Calculations on Sr₃Au₂Al₇ [R3̄m] with r²SCAN yield a real part of the dielectric function at 633 nm of -7.9 and an imaginary dielectric function ε2(633 nm) of 19.

With r²SCAN, we obtain for Sr₃InGaSi₂ [Imm2] a real part of the dielectric function at 633 nm of 10 and an imaginary dielectric function ε2(633 nm) of 11.

Calculations on TaVSi [P6̄2m] with r²SCAN yield a real part of the dielectric function at 633 nm of 5.6 and an imaginary dielectric function ε2(633 nm) of 34.

Calculations on Pd₂Pt₅Ag [Pbam] with r²SCAN yield a real part of the dielectric function at 633 nm of -21 and an imaginary dielectric function ε2(633 nm) of 21.

With r²SCAN, we obtain for Cu4Au5In [P4/mmm] a real part of the dielectric function at 633 nm of -13 and an imaginary dielectric function ε2(633 nm) of 7.3.

With r²SCAN, we obtain for Hf₂CuBi [P2₁/m] a real part of the dielectric function at 633 nm of 8.3 and an imaginary dielectric function ε2(633 nm) of 17.

With r²SCAN, we obtain for Sc2Pt4InAl [P-3m1] a real part of the dielectric function at 633 nm of 0.18 and an imaginary dielectric function ε2(633 nm) of 14.

With r²SCAN, we obtain for Mg4Cu2In3 [C2/m] a real part of the dielectric function at 633 nm of -17 and an imaginary dielectric function ε2(633 nm) of 29.

With r²SCAN, we obtain for ScZrAu₂ [Pm] a real part of the dielectric function at 633 nm of -2.1 and an imaginary dielectric function ε2(633 nm) of 18.

Calculations on Mg₂Pd₃Ag₃ [Pmmm] with r²SCAN yield a real part of the dielectric function at 633 nm of -9.4 and an imaginary dielectric function ε2(633 nm) of 16.

Calculations on Ba₄BiOTe [Cmcm] with r2SCAN+rVV10 yield a real part of the dielectric function at 633 nm of 7.8 and an imaginary dielectric function ε2(633 nm) of 2.7.

With r²SCAN, we obtain for Mg₈Pt₂Sn [C2/m] a real part of the dielectric function at 633 nm of -12 and an imaginary dielectric function ε2(633 nm) of 22.